Calculated properties

[LAK on r2SCAN geometries] amorphous phase of In-Ga-Zn-O with 3:2:1 cation stoichiometry, O atom (bonded to 1 Ga and 3 Zn; 3.35 Å from the defect) at an O vacancy (charge +2; the missing O was bonded to 1 In and 2 Ga; nearest metals Ga at 1.7 Å, In at 2.4 Å, Ga at 2.9 Å, Ga at 3.0 Å and In at 3.4 Å) (remark: such values missed their lab check; a learned potential made the glass; includes a lasting rearrangement of the glass): nuclear quadrupole coupling constant C_Q of ¹⁷O = 3.64 MHz
[HSE06 on r2SCAN+rVV10 geometries] WSSe/WSSe bilayer (AbA BcB, bottom layer S-W-Se, top layer Se-W-S, both read upward), under a normal load of 8 GPa, stacking sequence read from the bottom, uppercase = anion (remark: not checked against measurements): splitting between the two highest valence bands at K = 149 meV, change in average atomic-site electrostatic potential from the bottom layer to the top layer = -103.7 mV
[r²SCAN] amorphous In-Ga oxide (In:Ga = 1:2), Ga atom (bonded to 4 O; 3.29 Å from the defect) at an O vacancy (charge 0; the missing O was bonded to 2 In and 2 Ga; nearest metals In at 1.8 Å, Ga at 2.1 Å, Ga at 2.1 Å, In at 2.6 Å and Ga at 3.3 Å) (remark: not checked against measurements; a learned potential made the glass; with the core hole its sign may differ): initial-state contribution to the Ga 1s binding energy shift from the average over Ga atoms in the defect-free film = 0.00 eV, initial-state Ga 1s core-level binding energy shift relative to the same atom in the defect-free structure = 0.21 eV
[DD-r2SCAN] rutile SnO2 in P42/mnm, Ca-for-Sn substitution (CaSn), μ_tot(q = +2) = 2 μB, μ_tot(q = +1) = 3 μB, q = +2 in a metastable atomic configuration (remark: may be a broken-symmetry spin state; the spin is unsure): configuration coordinate displacement ΔQ for the +2/+1 transition = 3.15 amu^½ Å, maximum atomic displacement between charge states +2 and +1 = 0.16 Å
[r²SCAN] Ru in P63/mmc, Al-B pair (Al on Ru's site and interstitial B), 96-site supercell, 3.31 Å apart, sharing 3 host neighbours, B beside 6 Ru: relaxation volume change ΔV_rel on pairing = -0.2 Å3, maximum host-atom displacement = 0.13 Å, Bader charge on Al = 2.00 e, minimum Al-Ru distance = 2.65 Å, displacement of Al from the ideal lattice site = 0.02 Å, Bader charge on B = -0.04 e
[ωB97M-V/SMD//B3LYP-D4] the aqueous cleavage of the Si-N bond of Si(NH2)(OH)2-NHSiH3 (a cluster model of silicon nitride) by H2PO4⁻, 3 further explicit waters, etchant at 1 mol/L, associative path (remark: this method missed its lab check; probably overstates the barrier, as another protonated group would leave first; ωB97M-V's Si-N barriers are far below those from measured etch rates): Δ‡G at 25 °C (greatest increase from the reactants or any preceding local minimum) = 39.0 kJ mol⁻¹, log10(k_Eyring/s⁻¹) per bond at 25 °C with 1 mol/L etchant = 6.0
[HSE06] wurtzite GaN in P63mc, Sc on Ga's site next to a vacancy of N, charge -1, spin 1, about Cs symmetry, nucleus: Ga with 3 N at 1.99 to 2.01 Å, 2.89 Å from the atom with the most spin, mean of 2 alike (remark: the ground state is unsure; the isotropic part lacks core polarization): Fermi contact term for ⁶⁹Ga = 717 MHz, Ga-69 dipolar hyperfine constant A_dip (A∥ = A_iso + 2A_dip) = 23.7 MHz
[r2SCAN with half a core hole] a-GaZnO (Ga:Zn = 1:2), O atom (neighbours Zn at 1.94 Å (which has 4 O), Zn at 1.96 Å (4 O), Zn at 2.12 Å (4 O), Zn at 2.12 Å (4 O)), non-defective cell, melt-quench realization 1, spectrum broadened by 1 eV, photon energies calibrated using the experimental ZnO peak (remark: not checked against measurements; a learned potential made the glass): O K-edge XANES peak height (absolute cross section, peak 1 of 3) = 1.17 Mb, X-ray absorption cross-section σ at the 2nd of 3 O K-edge peaks = 0.91 Mb, oxygen K-edge X-ray absorption cross section at peak 3 of 3 = 0.54 Mb
[HSE06-D3(BJ) on r2SCAN+rVV10 geometries] one Ar atom on free-standing monolayer 1H-WS2 with a vacancy of one W and three of its S neighbours (cut from the upper face), at its equilibrium site within the opening (remark: the defect has reconstructed, with an atom moved to another site): calculated Eg at Γ (77-atom periodic sheet) = 1.38 eV
[RPBE//r2SCAN+rVV10] clean P-terminated Si(001)-(2×1), neutral N atom on Si's site, in-plane supercell area 2.36 nm² (remark: r2SCAN+rVV10 missed its lab check; includes a rearrangement of the surface): segregation energy from layer 9 to layer 3 (beneath a dimer row), negative if favorable = -0.86 eV, E(layer 4, between dimer rows) − E(layer 9) = 0.26 eV, fourth-layer segregation energy under a dimer row, referenced to the ninth layer, negative if favourable = -0.46 eV, ΔE(9→6), negative when favorable = 0.04 eV
[HSE06+D3(BJ)] O vacancy with 2 N in place of 2 O beside it near the interface of amorphous Al2O3 on monolayer MoS2, a-Al2O3 side of interface 1, d = 1.5 Å (remark: one site in one model; includes a wider rearrangement of the stack; a lower structure may be missing; not checked against measurements): passivation reaction energy (negative if exothermic) exchanging atoms with N2 molecules and O2 molecules (Fermi level at mid-gap of monolayer MoS2) = 9.28 eV
[r2SCAN with HSE06 band edges] zinc-blende GaP in F-43m, Br-for-P substitution (BrP), growth conditions chosen to minimise the dopant's formation energy, chemical potentials of -1.31 eV (Br) and -1.05 eV (P) referenced to the elements (remark: not checked against measurements): defect formation energy at mid-gap = 2.09 eV
[HSE06 ΔSCF on r2SCAN+rVV10 geometries] hydroxyl-covered wurtzite-type ZnO(0001) bearing 5.6 bridge-bonded OH groups per square nanometer, B atom (in B2H6; bonded to 4 H) of reacted B2H6 (rearranged), adsorption density 0.92 nm⁻² (remark: not checked against measurements; the slab has an unscreened polarization field; other products may be lower): B 1s binding energy shift relative to B bonded to 4 H and B in gas-phase B2H6 = -4.79 eV
[HSE06] ordered Hf0.5Zr0.5O2 in Pc, Ga–F complex (GaHf–FO), polar orthorhombic phase, Hf and Zr in alternate (001) planes, charge +1, spin 1/2, on the O site with 2 Hf and 1 Zr at a mean 2.11 Å, about C1 symmetry, nucleus: F with 1 Hf at 2.08 Å and 1 Zr at 2.21 Å, part of the defect, 2.66 Å from the atom with the most spin (remark: a lower, rearranged state exists; in a test radical the isotropic part was over 25% off the all-electron value): principal fluorine-19 hyperfine coupling closest to zero = -10.5 MHz, middle-magnitude ¹⁹F HFC tensor principal component = -11.0 MHz, largest-magnitude ¹⁹F HFC tensor principal component = 22.4 MHz, core-polarisation correction to a_iso(¹⁹F) = -5.29 MHz
[r²SCAN] baddeleyite (ZrO2), O–Si complex (O_{i}–Si_{Zr}), charge -2, at a 3-fold site of O, C1 symmetry, atom: the defect's Si, with 4 O as neighbours: largest eigenvalue of the on-site force-constant matrix (all other atoms held fixed) = 43.3 eV/Å², on-site IFC (intermediate axis, other atoms fixed) = 41.0 eV/Å², on-site force constant along the softest direction (all other atoms fixed) = 29.9 eV/Å²
[rev-vdW-DF2] the reaction SiI3N(C(CH3)(NCH3))(CH3)* → Me-amd* + SiI3* on Ni/Si-terminated NiSi(010) (axes b < a < c), Me-amd: N,N'-dimethylacetamidinate (remark: this method missed its lab check; a lower, chelated state may have been missed; the path may rise further; only an estimate, as no saddle converged; further bonds break past the saddle): activation barrier relative to the adsorbed reactant = 0.42 eV